First-principles data

An O atom (bonded to 1 In and 3 Zn; 3.07 Å from the defect) at interstitial H (charge -1; as a hydroxyl; nearest metals Zn at 2.3 Å, Zn at 2.4 Å, In at 2.5 Å, Ga at 2.6 Å and Ga at 2.8 Å) in amorphous mixed oxide of indium, gallium and zinc in the atomic proportions 1:1:2 was studied in LAK on r2SCAN geometries (remark: such values missed their lab check; a learned potential made the glass; it may ionize in a larger cell; metals trap two of the electrons, and in HSE06 such forms are almost never as stable as charge +1), where its nuclear quadrupole coupling constant C_Q of ¹⁷O equals 1.89 MHz.

Within LAK on r2SCAN geometries, an O atom (bonded to 3 Zn; 3.63 Å from the defect) at an O vacancy (charge 0; the missing O was bonded to 1 Ga and 3 Zn; nearest metals Zn at 1.4 Å, Zn at 1.6 Å, Zn at 2.0 Å, Ga at 2.5 Å and Zn at 2.9 Å) in amorphous mixed oxide of indium, gallium and zinc in the atomic proportions 1:3:6 (remark: such values missed their lab check; a learned potential made the glass) is found to have a nuclear quadrupole coupling constant C_Q of ¹⁷O of 3.77 MHz.

An O atom (bonded to 3 Ga; 2.62 Å from the defect) at an O vacancy (charge +2; the missing O was bonded to 3 Ga; nearest metals Ga at 1.9 Å, Ga at 2.1 Å, Ga at 2.3 Å, Ga at 3.0 Å and Ga at 3.1 Å) in amorphous Ga2O3 was studied in HSE06 on r2SCAN geometries (remark: such values missed their lab check; a learned potential made the glass; includes a lasting rearrangement of the glass), where its nuclear quadrupole coupling constant C_Q of ¹⁷O equals 5.95 MHz.

An O atom (bonded to 1 In and 3 Zn; 2.74 Å from the defect) at an O vacancy holding one H (charge +1; as H on metal; the missing O was bonded to 1 In and 3 Zn; nearest metals In at 1.9 Å, Zn at 2.0 Å, Zn at 2.0 Å, Zn at 2.3 Å and Zn at 3.4 Å) in a-InZnO (In:Zn = 1:3) was studied in DFT-r2SCAN (remark: such values missed their lab check; a learned potential made the glass; includes a lasting rearrangement of the glass), where its nuclear quadrupole coupling constant C_Q of ¹⁷O equals -2.41 MHz and its η_Q equals 0.82.

An O atom (bonded to 1 In, 2 Ga and 1 Zn at 1.90 to 2.24 Å) in low-density a-InGaZnO₄ model with ρ = 5.53 g·cm⁻³ (defect-free, melt-quenched sample 1) was studied in r2SCAN with semicore states (remark: such values missed their lab check; a learned potential made the glass), where its nuclear quadrupole coupling constant C_Q of ¹⁷O equals 2.32 MHz.

An O atom (bonded to 1 In and 2 Ga; 3.66 Å from the defect) at interstitial H (charge +1; as a hydroxyl; nearest metals Ga at 2.4 Å, In at 2.6 Å, In at 2.9 Å, Zn at 3.0 Å and Ga at 3.1 Å) in amorphous mixed oxide of indium, gallium and zinc in the atomic proportions 2:3:1 was studied in LAK on r2SCAN geometries (remark: such values missed their lab check; a learned potential made the glass; includes a lasting rearrangement of the glass), where its nuclear quadrupole coupling constant C_Q of ¹⁷O equals 5.01 MHz.

Within DFT-r2SCAN, an O atom (bonded to 3 In and 1 Ga; 3.98 Å from the defect) at interstitial H (charge -1; as H on metal; nearest metals In at 1.9 Å, In at 2.0 Å, Ga at 3.0 Å, In at 3.1 Å and In at 3.4 Å) in amorphous In-Ga oxide (In:Ga = 3:1) (remark: such values missed their lab check; a learned potential made the glass; usually not the lowest form at this charge; includes a lasting rearrangement of the glass) is found to have a nuclear quadrupole coupling constant C_Q of ¹⁷O of -2.57 MHz and a η_Q of 0.47.

Within DFT-r2SCAN, an O atom (bonded to 1 In, 1 Ga and 1 Zn; 3.92 Å from the defect) at an O vacancy holding one H (charge +1; as H on metal; the missing O was bonded to 3 In and 1 Zn; nearest metals Zn at 2.0 Å, In at 2.2 Å, In at 2.5 Å, In at 2.5 Å and In at 3.6 Å) in amorphous In-Ga-Zn oxide (In:Ga:Zn = 3:1:2) (remark: such values missed their lab check; a learned potential made the glass) is found to have a nuclear quadrupole coupling constant C_Q of ¹⁷O of 5.49 MHz and a η_Q of 0.25.

An O atom (bonded to 2 Ga and 1 Zn; 3.02 Å from the defect) at an O vacancy (charge +2; the missing O was bonded to 2 Ga and 2 Zn; nearest metals Ga at 2.2 Å, Ga at 2.4 Å, Zn at 2.5 Å, Zn at 2.7 Å and Ga at 3.0 Å) in a-GaZnO (Ga:Zn = 5:1) was studied in DFT-r2SCAN (remark: such values missed their lab check; a learned potential made the glass; includes a lasting rearrangement of the glass), where its nuclear quadrupole coupling constant C_Q of ¹⁷O equals 5.38 MHz and its η_Q equals 0.18.

An O atom (bonded to 1 Ga and 2 Zn; 2.88 Å from the defect) at interstitial H (charge +1; as a hydroxyl; nearest metals Ga at 2.4 Å, Zn at 2.5 Å, Zn at 2.5 Å, Zn at 2.6 Å and Zn at 2.8 Å) in amorphous Ga-Zn oxide (Ga:Zn = 1:2) was studied in LAK on r2SCAN geometries (remark: such values missed their lab check; a learned potential made the glass; includes a lasting rearrangement of the glass), where its nuclear quadrupole coupling constant C_Q of ¹⁷O equals 4.46 MHz.

An O atom (neighbours Ga at 1.91 Å (which has 5 O), In at 2.09 Å (4 O), In at 2.13 Å (5 O); 3.06 Å from the defect) at an O vacancy (charge 0; the missing O was bonded to 2 In and 1 Ga; nearest metals In at 1.8 Å, In at 2.3 Å, Ga at 3.0 Å, Ga at 3.1 Å and Ga at 3.3 Å) in a-InGaO (In:Ga = 1:1) was studied in HSE06 on r2SCAN geometries (remark: such values missed their lab check; a learned potential made the glass; the sign means little, as η is near 1), where its nuclear quadrupole coupling constant C_Q of ¹⁷O equals 4.02 MHz and its η_Q equals 0.90.

An O atom (bonded to 2 In and 1 Ga; 2.93 Å from the defect) at interstitial H (charge +1; as a hydroxyl; nearest metals In at 2.6 Å, In at 2.6 Å, In at 3.0 Å, Ga at 3.2 Å and In at 3.8 Å) in amorphous In-Ga-Zn oxide (In:Ga:Zn = 3:1:1) was studied in LAK on r2SCAN geometries (remark: such values missed their lab check; a learned potential made the glass), where its nuclear quadrupole coupling constant C_Q of ¹⁷O equals 5.43 MHz.